LAK on r2SCAN geometries run on InGaZnO4 in a low-density amorphous state at 5.24 g/cm³, Ga atom (bonded to 4 O at 1.83 to 1.85 Å), undefected host, quenched structure no. 6 (remark: such values missed their lab check; a learned potential made the glass) finished: C_Q (e²qQ/h) of ⁷¹Ga = -14.3 MHz
rev-vdW-DF2//r2SCAN+rVV10 run on pristine Ru(0001), reaction HfCp(NMe2)3 → Hf(C5H5)(NMe2)2* + NMe2* (HfCp(NMe2)3 = (cyclopentadienyl)tris(dimethylamido)hafnium) at a full inhibitor layer of CF3COOH (bound by CF3COOH → C2O2F3* + ½ H2; 6.3 per nm²), 1.57 nm² supercell (remark: not checked against measurements; a surface atom is drawn up, over an unknown barrier; its electronic state is in doubt; the top may be a constrained point on the way into the layer) finished: transition-state level, with the zero of energy at the separated reactants = 6.06 eV, transition-state destabilization by the inhibitor (positive if raised), inhibited minus uninhibited surface at their respective best sites = 7.84 eV
r²SCAN run on wurtzite gallium nitride, Ga-site vacancy neighboring a Mn-for-Ga substitution, M_tot = 2 μ_B at q = -1, M_tot = 3 μ_B at q = -2 (remark: the spin is unsure; may be a broken-symmetry spin state) finished: mass-weighted atomic displacement between the relaxed -1 and -2 charge states = 1.22 amu^½ Å, maximum atomic displacement between charge states -1 and -2 = 0.11 angstrom
HSE06 on r2SCAN geometries run on a-GaZnO (Ga:Zn = 1:1), O atom (bonded to 2 Ga and 1 Zn at 1.82 to 2.00 Å), undefected host, quenched structure no. 2 (remark: such values missed their lab check; a learned potential made the glass) finished: ¹⁷O quadrupole coupling constant (C_Q) = 4.93 MHz
r2SCAN+rVV10 run on a free-standing (011) film of 8 cation layers cut from monoclinic (P21/c) HfO2, with 1 × (O added as a peroxide) on each face per 37 Å² cell (remark: not checked against measurements) finished: in-plane surface stress τ in the direction of the 5.09 Å cell vector (positive in tension) = -1.63 N/m, surface stress in the in-plane direction orthogonal to the 5.09 Å edge of the surface cell (positive values tensile) = 1.58 N/m, shear surface stress abs(f12) (axis 1 along the 5.09 Å lattice vector) = 0.68 N/m
RPBE on rescaled PBEsol geometries run on Co in P63/mmc, free-standing 0.98 nm diameter [2-1-10] nanowire, 18 atoms per repeat (remark: a lower magnetic state may have been missed) finished: largest local magnetic moment on any atom = 1.83 μ_B, algebraically smallest magnetic moment on any atom (largest moment defined as positive) = 1.60 μ_B, sum of local magnetic moments per 18-atom cell = 31.53 μ_B
r2SCAN ΔSCF run on non-crystalline In–Ga–Zn oxide with [In]:[Ga]:[Zn] = 1:3:6, O atom (neighbours Ga at 1.92 Å (which has 4 O), Zn at 2.02 Å (4 O), Zn at 2.02 Å (4 O), Zn at 2.11 Å (4 O); 2.99 Å from the defect) at interstitial H (charge -1; as H on metal; nearest metals Zn at 1.6 Å, Zn at 1.7 Å, Ga at 2.3 Å, Zn at 2.9 Å and Zn at 3.0 Å) (remark: not checked against measurements; a learned potential made the glass; usually not the lowest form at this charge; without the cell's charged background, about 0.2 eV higher per unit of positive charge) finished: O 1s core-level shift (CLS) from the mean O binding energy in the pristine film = 0.25 eV
GGA-PBEsol run on pseudomorphic Pt on W(110) (remark: the same calculation in r2SCAN+rVV10 missed its lab check on wetting) finished: energy change per atom on transferring metal from its unstrained bulk to monolayer 1 (negative when it wets) = -1.03 eV, energy per atom to add ML 2, referenced to strain-free bulk metal = 0.05 eV, energy per atom to add ML 3, referenced to strain-free bulk metal = 0.20 eV, first-monolayer wetting energy per unit area relative to the bulk metal (negative = wetting) = -2.34 J/m², energy per atom for the first ML to go subsurface, under the outermost substrate layer = 0.95 eV
rev-vdW-DF2 run on the reaction HCHO* → HCO* + H* on N/Ti-terminated TiN(100) (remark: not checked against measurements) finished: surface reaction energy ΔE, each adsorbate in its own cell = 0.97 eV
PBE0-D3(BJ) run on gas-phase reaction SiH(NMe2)3 + HF → SiHF(NMe2)2 + HNMe2 (remark: not checked against measurements; the barrier from the reactants' complex may be much higher) finished: one-step barrier height in enthalpy at 298 K with respect to the free reactants = 2.0 kJ/mol, entropy change from separated reactants to the transition state of one step (298 K, 1 bar) = -149 J/(mol K)
PBEsol + defect scattering theory run on Al3Sc in Pm-3m, Mn on Sc's site (remark: not checked against measurements) finished: residual resistivity increase per at.% of defects, dilute limit = 15.2 μΩ cm per at.%
scalar-relativistic r2SCAN run on an isolated pair of neutral Cr and Cs atoms, lowest electronic state found, classical scattering by the repulsive part of the potential, Cs striking Cr at rest, by laboratory energy (remark: not checked against measurements) finished: nuclear stopping cross section at 356 eV = 670 eV Å², nuclear stopping cross section at 1067 eV = 1230 eV Å², nuclear stopping cross section at 3556 eV = 2160 eV Å², nuclear stopping cross section at 10668 eV = 3380 eV Å²
r2SCAN+rVV10 run on amorphous GeS2, reaction Ge-S + H2O → Ge-OH + H-S of one molecule with one Ge-S bond, at one 2.23 Å bond picked as typical, with the attacked Ge bonded to 4 S, and the leaving S to 2 Ge at an angle of 109° to the bond (remark: a learned potential made the glass; other bonds change too) finished: zero-point vibrational energy correction for the pre-reactive complex with respect to the separated molecule and glass = 0.09 eV
ωB97M-V//ωB97X-D3(BJ) run on the gas-phase dissociative ionization e⁻ + SiF3(OiPr) → SiF2(OiPr) + F⁺ + 2 e⁻ (remark: not checked against measurements) finished: thermochemical threshold Eth(0 K) = 24.49 eV
a collision-limit estimate on ωB97M(2)//PBE0-D3(BJ) run on gas-phase reaction WOCl4(NCMe) → WOCl4 + MeCN, NCMe: acetonitrile (remark: not checked against measurements) finished: log10 k∞ (s⁻¹), upper bound, 200 °C = 9.2, log10 k∞ (s⁻¹), upper bound, 300 °C = 10.5, log10 k∞ (s⁻¹), upper bound, 400 °C = 11.5
harmonic transition-state theory on rev-vdW-DF2 run on the reaction Al(CH3)2ClI* → Al(CH3)2I* + Cl* on Al-terminated γ-TiAl(110) (remark: this method missed its lab check on barriers; a lower path, on which other bonds change too, may exist; a reactant or product has no intact minimum; further bonds break past the saddle) finished: log10 of the forward rate coefficient in s⁻¹ at 200 °C = 4.4, log10 of the forward rate coefficient in s⁻¹ at 300 °C = 6.0, log10 of the forward rate coefficient in s⁻¹ at 400 °C = 7.1
DD-r2SCAN + one-dimensional multiphonon theory with HSE06 coupling run on diamond cubic silicon in Fd-3m, #227, interstitial H atom neighboring a substitutional Ag atom, M_tot = 2 μ_B at q = 0, M_tot = 1 μ_B at q = -1 (remark: the spin is unsure; from an extrapolated curve; such values missed their lab check badly, and real capture can be far faster) finished: σn (direct multiphonon, 300 K, q = 0) = 9.7e-18 cm²
r²SCAN run on ZnO (P63mc) with Si on 6.25% of the Zn sites (2.6×10²¹ cm⁻³), periodic array of neutral dopants, at the undoped r2SCAN lattice, no spin-orbit coupling (remark: not checked against measurements) finished: Fermi level referenced to the CBM in the charged, jellium-compensated undoped cell with as many conduction electrons = 2.436 eV
rev-vdW-DF2 run on β-Si3N4(0001) with 6.0 NH2/nm² and 6.0 NH/nm², band of the symmetric N-H stretch of weakly hydrogen-bonded NH2 bonded to Si (4 modes per cell) at the reacting site before the step N-H* + Hf(MeCp)2Me(OMe) → N-Hf(MeCp)2(OMe)* + CH4, cell area 1.5 nm² (remark: not checked against measurements) finished: IR intensity per cell from the dynamic dipole normal to the surface = 0.1 km/mol
r2SCAN+rVV10 run on one Mg atom on free-standing monolayer 1H-WSe2 with one Se vacancy in the upper face (remark: this method missed its lab check) finished: binding energy at the most stable site, relative to the free atom (positive = bound) = 1.50 eV, energy change on moving one Mg atom from the bulk to its most stable site = 0.32 eV, lowest-energy-site energy with respect to an adatom on the pristine monolayer = -1.23 eV
ωB97M-V/SMD//B3LYP-D4 run on the aqueous reaction HF + SiH3(OSiH3) → SiH3F + SiH3(OH), undissociated molecules at 1 mol/L in pure water, no explicit solvent (remark: checked against only a few measurements; the continuum hydrates HF too weakly) finished: ΔG at 25 °C = -26.1 kJ/mol, electronic reaction energy ΔE = -24.4 kJ/mol
HSE06 (partly with r2SCAN force constants) + T-matrix and Boltzmann transport run on B3 aluminum arsenide, Ta-for-Al substitution, charge-neutral, N↑ − N↓ = 2 (remark: the same calculation in r2SCAN missed its lab check; leaves out scattering by the defect's spin or reorientation) finished: critical defect concentration for a 10% drop in κL at 300 K = 1.7e+18 cm^-3, critical defect concentration for a 50% drop in κL at 300 K = 3e+19 cm^-3
RPBE run on vanadium trialuminide (Al3V) in I4/mmm, #139, Al self-interstitial, D0_22 structure (remark: not checked against measurements) finished: E_f,eff (300 °C, stoichiometric composition) = 4.70 eV
GGA-PBEsol run on amorphous SiO2 with 4.1 OH per nm², band of the Si-O stretch of OH bonded to Si (mixed with the motion of the slab's own bonds; the higher in wavenumber of 2 such; one mode per cell) at the reacting site before the step O-H* + O-HfCl3* → (O)2HfCl2* + HCl (earlier: HfCl4 binds at O-H and loses Cl as HCl), 1.5 nm² cell (remark: not checked against measurements; one small patch, and a learned potential made the glass; rough, from few k-points) finished: IR intensity per cell summed over both in-plane directions = 210 km/mol
ωB97M-V/SMD//B3LYP-D4 run on second intermediate in the aqueous cleavage of the Si-O bond of Si(OH)F2-OSiH3 (a cluster model of SiO2) by water (helped by HF), 3 further explicit waters, etchant at 1 mol/L, associative path; at this point: adduct finished: Wiberg bond order between the central Si and the leaving O = 0.62, net atomic charge of the silicon centre from intrinsic atomic orbitals = 1.95 e, IAO partial charge of the leaving oxygen atom = -0.99 e
DFT-LDA run on polar orthorhombic (Pca21) HfO2 with Ce on 6.25% of the cation sites, (111) film at -2% biaxial strain, one quasi-random Hf30Ce2O64 cell, uniform polarization reversal through the tetragonal structure (remark: the same calculation in r2SCAN+rVV10 missed its lab check; the tetragonal structure is distorted; real films switch at far lower fields) finished: intrinsic coercive field from the maximum slope of the switching path, forward = 20.0 MV/cm, intrinsic coercive field for backward switching, from the steepest slope of the energy path = 16.3 MV/cm
HSE06 on r2SCAN+rVV10 geometries run on (Gd, Nb):Hf0.5Zr0.5O2, antipolar orthorhombic Pbca, Gd/(all cations) = 12.5%, Nb/(all cations) = 12.5%, fully relaxed Hf12Zr12Gd4Nb4O64 supercell, one special quasi-random structure (remark: not checked against measurements) finished: relative energy with respect to the ferroelectric Pca2_1 phase = -3.1 meV per formula unit
a collision-limit estimate on CCSD(T)//PBE0-D3(BJ) run on the gas-phase reaction Hf(NMe2)3(OSiH3) → Hf(NMe2)2(OSiH3) + NMe2 (remark: not checked against measurements) finished: log10 k∞ (s⁻¹), upper bound, 200 °C = -23.5, log10 k∞ (s⁻¹), upper bound, 300 °C = -15.9, log10 k∞ (s⁻¹), upper bound, 400 °C = -10.5
scalar-relativistic r2SCAN run on an isolated pair of neutral Ge and Ba atoms, lowest electronic state found, spin-unrestricted finished: Nα − Nβ at R = 0.3 Å = 0.00, Nα − Nβ at R = 0.35 Å = 0.00, Nα − Nβ at R = 0.4 Å = 2, Nα − Nβ at R = 0.5 Å = 2, Nα − Nβ at R = 0.6 Å = 6, Nα − Nβ at R = 0.7 Å = 4
TASK on r2SCAN geometries run on Bi-doped 3C-SiC (F-43m, 7.6×10²⁰ cm⁻³, 1.56% of C sites substituted), neutral dopants on a regular lattice, r2SCAN cell of the dopant-free crystal, SOC off (remark: not checked against measurements) finished: host-core-aligned shift of the conduction band minimum (CBM) with doping = -0.108 eV, spectral weight retained by the conduction band edge = 97 %, Bi character of the CBM = 2.0 %
RPBE run on interstitial H at the coincidence interface of C54 TiSi2(001) with bcc Ta(110), 1 solute atom per 1.18 nm², 6:15 surface cell match, 10.7° rotation, Ta strained by 1.6% and 0.2%, a < b < c setting (remark: not checked against measurements; an idealized interface, with no sites tried inside the Ta) finished: energy of the solute at its most stable segregation site minus that at an interstitial site in bulk TiSi2 = -0.89 eV
r2SCAN + T-matrix and Boltzmann transport run on diamond-cubic germanium, substitutional Zn atom, q = -2, n_def = 1 × 10²⁰ cm⁻³, no scattering by free carriers (remark: this method missed its lab check on dopants that give free carriers) finished: lattice contribution to thermal conductivity at 300 K including boundary scattering with Lb = 20 nm = 7.51 W m⁻¹ K⁻¹, lattice contribution to thermal conductivity at 300 K including boundary scattering with Lb = 100 nm = 15.5 W m⁻¹ K⁻¹, lattice contribution to thermal conductivity at 300 K including boundary scattering with Lb = 1000 nm = 27.5 W m⁻¹ K⁻¹